Within r2SCAN+rVV10, tetragonal (P42/nmc) Hf0.25Zr0.75O2 with Ba on 6.25% of the cation sites and compensating vacancies on 3.12% of the O sites (stress-free, one quasi-random Zr23Hf7Ba2O62 cell) (remark: the tetragonal cell is distorted, and is tetragonal only on average) is found to have a Q_Bader(Ba), mean of 1.54 e.
gaseous Hf(OMe) (name: methoxohafnium) was studied in binary-encounter-Bethe (BEB) theory on G0W0 levels//ωB97X-D3(BJ) (remark: not checked against measurements), where its ionization rate constant K_iz for Maxwellian electrons at T_e = 2 eV equals 2.9e-15 m³/s, its ionization rate constant K_iz for Maxwellian electrons at T_e = 3 eV equals 1.1e-14 m³/s, its ionization rate constant K_iz for Maxwellian electrons at T_e = 5 eV equals 4e-14 m³/s and its ionization rate constant K_iz for Maxwellian electrons at T_e = 10 eV equals 1.3e-13 m³/s.
A surface Zn atom (bonded to 3 O, and to N of the adsorbate; 1.1 Å below the adsorbate-free surface's top heavy atom) beside the adsorbed product of the step O-Sn(NMe2)3* + H2O → O-Sn(NMe2)2(OH)* + HNMe2 (earlier: Sn(NMe2)4 binds at O-H and loses NMe2 as HNMe2) on hydroxylated wurtzite ZnO(0001) with a bridging OH density of 5.6 × 10¹⁴ cm⁻² (coverage 0.92 × 10¹⁴ cm⁻²) was studied in r2SCAN ΔSCF on r2SCAN+rVV10 geometries (remark: its lab check passed, but had no case like this; the slab has an unscreened polarization field; the product may have lower forms), where its final-state (screening) contribution to the Zn 2p3/2 binding energy shift from the substrate line equals 0.02 eV.
Within optB88-vdW//rev-vdW-DF2, hydrogen loss from adsorbed CH3CCH (CH3CCH* → CH2CCH* + H*) on the Mo/Si-terminated (110) slab of tetragonal MoSi2 (remark: not checked against measurements) is found to have a reaction energy for separately adsorbed reactants and products of 0.56 eV.